Computed values

Sr₂CuPdO₄ (space group #11)
functional: r²SCAN+rVV10
net moment: 0.00 μB per atom